{"compound": "polar orthorhombic (Pca21) ZrO₂ with Y on 3.12% of the cation sites and Ta on 3.12% of the cation sites", "system": "stress-free, one Zr₃₀YTaO₆₄ SQS, homogeneous ferroelectric reversal, oxygen shifting across the cation planes via the Pbcm phase", "method": "HSE06 on r²SCAN+rVV10 geometries", "calculated band gap (at the transition state) [eV]": 5.30}
{"compound": "hydroxylated m-ZrO₂(1̄11) at a bridging OH coverage of 4.5 nm⁻²", "system": "F atom (in C5HF6O2; bonded to C; one of 6 alike) of reacted hexafluoroacetylacetone (enol) (split into C5HF6O2 (on Zr) and H (on O)), surface coverage 0.75 nm⁻²", "method": "r²SCAN+rVV10", "remark": "other products may be lower", "bond length F-C [Å]": 1.34, "height above the adsorbate-free surface's top heavy atom [Å]": 1.7}
{"compound": "gas-phase dissociative ionization e⁻ + NiF(dmap) → NiF + dmap⁺ (rearranged) + 2 e⁻", "system": "dmap: 1-dimethylamino-2-propoxo", "method": "ωB97M-V//ωB97X-D3(BJ)", "remark": "not checked against measurements", "thermochemical threshold energy at 0 K [eV]": 9.31}
{"compound": "formation of SiH₃SiH₂* and H* from Si₂H₆* on the Ni/Si-terminated NiSi(111) slab at an initial coverage of 2.6 Si* per nm²", "system": "1.16 nm² surface supercell", "method": "RPBE//rev-vdW-DF2", "remark": "it binds differently on the clean surface; the clean surface's value is doubtful", "energy of the transition state less that on the clean surface, both relative to the gas [eV]": 0.45}
{"compound": "bare anatase TiO2(101)", "system": "ordered monolayer of the alcohol C4H10O (R-OH → RO* + H*, R = butyl, H* on a surface anion)", "method": "BEEF-vdW on rev-vdW-DF2 geometries", "remark": "not checked against measurements; a small difference, which magnifies errors; at one density or more, protons moved, so the layer isn't quite the equation's product", "reaction energy per added molecule (on going from 2.58 to 3.45 per nm², negative if favourable) [eV]": -1.0, "reaction energy per added molecule (on going from 3.45 to 5.17 per nm², negative if favourable) [eV]": -0.6}
{"compound": "OH-terminated amorphous InGaZnO₄ (6.9 OH/nm²)", "system": "reaction O-H* + O-SiCl3* → (O)2SiCl2* + HCl (later ligand exchange; following O-H* + SiCl4 → O-SiCl3* + HCl; the grafted Si is bonded to one O of the surface), surface cell area 1.16 nm²", "method": "HSE06-D3(BJ)//r²SCAN+rVV10", "remark": "not checked against measurements; may be largely strain; one patch of a glass that a learned potential made", "reaction energy (to the separated products) [eV]": 0.19, "reaction energy (to the adsorbed products, before desorption) [eV]": -0.29, "desorption energy of the gaseous product [eV]": 0.48}
{"compound": "cubic TiN", "space_group": "No. 225", "system": "isolated 2.96 nm thick (100) slab, thickness 14 ML, temperature 300 K, current direction [001]", "method": "PBEsol on rescaled r²SCAN geometries", "remark": "not checked against measurements", "ballistic conductance per width (Fermi level shifted by -0.2 eV) [G₀/nm]": 40.0, "ballistic conductance per width (Fermi level shifted by -0.1 eV) [G₀/nm]": 40.7, "ballistic conductance per width (Fermi level shifted by +0.1 eV) [G₀/nm]": 43.3, "ballistic conductance per width (Fermi level shifted by +0.2 eV) [G₀/nm]": 44.4}
{"compound": "SiO2 on Si(110)", "system": "Si atom (bonded to 4 O at 1.59 to 1.62 Å; 3.4 Å from the defect's centre; 2.4 Å into the amorphous SiO2 from the interface) at interstitial H (charge -1; 0.1 Å into the Si from the interface) in a stack", "method": "PBEsol ΔSCF on HSE06 geometries", "remark": "atoms' shifts narrowly missed their lab check; one small model of the interface; the frozen core made Si's shifts 12% too large in test molecules; includes this model's interface dipole", "core-level Si 2p binding-energy shift (relative to the mean line inside the Si without the defect) [eV]": 2.53, "initial-state part of the Si 2p shift (relative to the mean line inside the Si without the defect) [eV]": 0.58, "final-state (screening) part of the Si 2p shift (relative to the mean line inside the Si without the defect) [eV]": 1.95}